Simulation summary

- Ga$_{6}$IrTeSe (P$\bar{6}$2m): r2SCAN formation energy from the elements -0.13 eV per atom
- Ga$_{4}$Se$_{3}$S$_{2}$ (C2/m): PET-OMat-S (machine-learned potential) formation energy from the elements -0.43 eV per atom
- Ti$_{2}$W$_{5}$ (Fmmm): r2SCAN formation energy from the elements -0.02 eV per atom
- Ti$_{2}$GaSi (P6$_{3}$/mmc): MS-PBEl (remark: doubtful: it includes the strain energy of another functional's geometry) formation energy from the elements -0.28 eV per atom
- CaY$_{2}$ZrO$_{6}$ (R3): HSE06 formation energy from the elements -3.60 eV per atom
- CCl$_{3}$F$_{3}$Sn (C2/m): r2SCAN+D3(BJ) formation energy from the elements -1.38 eV per atom
- Sc$_{3}$Fe$_{2}$Au (P4/mmm): HSE06 formation energy from the elements -0.06 eV per atom
- TaMoNi$_{12}$Ga$_{2}$ (I4/mmm): r2SCAN formation energy from the elements -0.25 eV per atom
- HfTiFe$_{3}$Sb$_{2}$ (P1): r2SCAN formation energy from the elements -0.21 eV per atom
- Cd$_{3}$Be$_{3}$SSe$_{5}$ (Cm): PBEsol formation energy from the elements -0.63 eV per atom
- TiMo2NbTe8 (Pmm2): vdW-DF2 (remark: doubtful: it includes the strain energy of another functional's geometry) formation energy from the elements -0.12 eV per atom
- CdTiO$_{3}$ (I4/mcm): optPBE-vdW formation energy from the elements -2.42 eV per atom [observed: CdTiO3 (phase not stated): formation enthalpy = -1231 kJ/mol, or -2.5513 eV/atom (298 K)]
- Sb$_{4}$Te$_{3}$ (R$\bar{3}$m): SevenNet-l3i5 (machine-learned potential) formation energy from the elements -0.10 eV per atom
- C4H9PO4S (Pc): r2SCAN+D3(BJ) formation energy from the elements -0.51 eV per atom
- Cu$_{4}$GeTe$_{5}$ (R$\bar{3}$m): r2SCAN formation energy from the elements 0.03 eV per atom
- Hf$_{3}$PdCoAgAl$_{3}$ (P$\bar{6}$): PBEsol formation energy from the elements -0.53 eV per atom